Crystal; Symmetry; Functional; Result
rhombohedral CoAuGe2; R-3m; r²SCAN; "plasma frequency 3.64 eV; rms Fermi velocity 4.68 ×10⁵ m/s; resistivity times mean free path 20.4 ×10⁻¹⁶ Ω m²; lowest plasma frequency 1.06 eV; highest plasma frequency 4.39 eV; resistivity times mean free path along best axis 14.3 ×10⁻¹⁶ Ω m²"
hexagonal ZrNi2Ga3; P6/mmm; r²SCAN; "plasma frequency 4.61 eV; rms Fermi velocity 5.61 ×10⁵ m/s; resistivity times mean free path 13.6 ×10⁻¹⁶ Ω m²; lowest plasma frequency 4.53 eV; highest plasma frequency 4.65 eV; resistivity times mean free path along best axis 13.2 ×10⁻¹⁶ Ω m²"
ScNi6Cu6; Immm; r²SCAN; "plasma frequency 4.07 eV; rms Fermi velocity 3.60 ×10⁵ m/s; resistivity times mean free path 11.2 ×10⁻¹⁶ Ω m²; lowest plasma frequency 3.45 eV; highest plasma frequency 4.48 eV; resistivity times mean free path along best axis 9.15 ×10⁻¹⁶ Ω m²"
Heusler ScNi2In; -; r²SCAN; "plasma frequency 5.42 eV; rms Fermi velocity 5.39 ×10⁵ m/s; resistivity times mean free path 9.15 ×10⁻¹⁶ Ω m²"
tetragonal YScRuIn; P4mm; r²SCAN; "plasma frequency 4.20 eV; rms Fermi velocity 6.06 ×10⁵ m/s; resistivity times mean free path 17.4 ×10⁻¹⁶ Ω m²; lowest plasma frequency 3.86 eV; highest plasma frequency 4.82 eV; resistivity times mean free path along best axis 12.9 ×10⁻¹⁶ Ω m²"
tetragonal Hf4NiZn; P4/mcc; r²SCAN; "plasma frequency 3.19 eV; rms Fermi velocity 2.43 ×10⁵ m/s; resistivity times mean free path 12.7 ×10⁻¹⁶ Ω m²; lowest plasma frequency 3.10 eV; highest plasma frequency 3.36 eV; resistivity times mean free path along best axis 10.9 ×10⁻¹⁶ Ω m²"
hexagonal ZrNi4B; P6/mmm; r²SCAN; "plasma frequency 3.76 eV; rms Fermi velocity 3.53 ×10⁵ m/s; resistivity times mean free path 13.1 ×10⁻¹⁶ Ω m²; lowest plasma frequency 3.15 eV; highest plasma frequency 4.74 eV; resistivity times mean free path along best axis 9.44 ×10⁻¹⁶ Ω m²"
trigonal TiTeSe; P3m1; r²SCAN+rVV10; "plasma frequency 2.18 eV; rms Fermi velocity 3.60 ×10⁵ m/s; resistivity times mean free path 42.2 ×10⁻¹⁶ Ω m²; lowest plasma frequency 0.70 eV; highest plasma frequency 2.62 eV; resistivity times mean free path along best axis 30.1 ×10⁻¹⁶ Ω m²"